DFT results

Crystal  System  Method  Remark  Result
the gas-phase oxidative addition PtCl2(CO) + SiH2Cl2 → Pt(SiH2Cl)Cl3(CO)  -  PBE0-D3(BJ)//ωB97X-D3(BJ)  the same calculation in ωB97M-V missed its lab check on transition metals' reaction enthalpies; a species has a lower, rearranged form  enthalpy change from reactants to products at 298 K -28.0 kJ mol⁻¹
amorphous SiO2 with a surface fluorine density of 4.1 nm⁻²  C atom (in C2H4O; bonded to H, O and C, and to O of the surface) of reacted MeCHO (inserted into a surface Si-O bond), coverage 0.69 per nm²  r2SCAN ΔSCF on r2SCAN+rVV10 geometries  its lab check passed, but had no case like this; one small patch, and a learned potential made the glass; the surface is metastable, as it has a lower form; other products may be lower  E_B(C 1s) (adsorbate-free surface E_vac = 0, calibrated to one experimental line) 294.46 eV
low-density a-InGaZnO4 model with ρ = 5.24 g·cm⁻³  Ga atom (bonded to 4 O; 2.41 Å from the defect) at interstitial H (charge -1; as a hydroxyl; nearest metals Ga at 2.4 Å, Zn at 2.5 Å, Ga at 2.6 Å, Zn at 2.6 Å and Zn at 3.0 Å)  DFT (r2SCAN)  not checked against measurements; a learned potential made the glass; metals trap two of the electrons, and in HSE06 such forms are almost never as stable as charge +1; includes a lasting rearrangement of the glass; without the cell's charged background, about 0.2 eV higher per unit of positive charge; with the core hole its sign may differ  initial-state Ga 1s binding energy relative to the average for gallium in the defect-free film 0.11 eV; initial-state Ga 1s core-level binding energy shift relative to the same atom in the defect-free structure 0.19 eV
atomic H adsorbed on Si-terminated tetragonal MoSi2(112) precovered with 1.6 N(CH3)2 per nm²  1.24 nm² cell  rev-vdW-DF2  -  shortest H-Si distance (adsorbate H, surface Si) 1.51 angstrom
V_O in amorphous In-Ga-Zn-O (In:Ga:Zn = 2:1:3 at. ratio)  162-atom sample no. 1  HSE06 (relaxed in HSE06) + transition-state theory with r2SCAN prefactors  a learned potential made the glass; not checked against measurements; corrected for the glass's own relaxation  base-10 logarithm of the defect diffusivity in cm²/s at 100 °C in the +2 charge state -25.7; base-10 logarithm of the defect diffusivity in cm²/s at 200 °C in the +2 charge state -20.6; base-10 logarithm of the defect diffusivity in cm²/s at 300 °C in the +2 charge state -17.3; base-10 logarithm of the defect diffusivity in cm²/s at 400 °C in the +2 charge state -15.0
non-crystalline In–Ga–Zn oxide with [In]:[Ga]:[Zn] = 3:1:2  O atom (bonded to 4 In at 2.10 to 2.55 Å), defect-free, quenched sample 4  r2SCAN with semicore states  such values missed their lab check; a learned potential made the glass  NQCC C_Q for ¹⁷O 3.09 MHz
gas-phase dissociative electron attachment e⁻ + BH2(NEtMe) → BH(NEtMe)⁻ + H  -  PBE0-D3(BJ)//ωB97X-D3(BJ)  not checked against measurements  thermochemical onset at 0 K 4.54 eV
clean m-ZrO2(-111)  N atom (in C9H24HfN3; bonded to 2 C and Hf) of the adsorbed product of the step Hf(NEtMe)4 → Hf(NEtMe)3* + NEtMe*, coverage 0.75 per nm²  PBEsol ΔSCF on r2SCAN+rVV10 geometries  not checked against measurements; the product may have lower forms  N 1s CLS (reference: N bound to 2 C and 1 Hf in gas-phase TEMAHf) 0.06 eV